Calculated properties

compound, space group, system, method, total (electronic + ionic) dielectric constant
Al2CdTe4, P-42m, -, DFT-LDA, 11
TlKO, C2/m, -2.4% uniaxial strain along [010], GGA-PBEsol, 10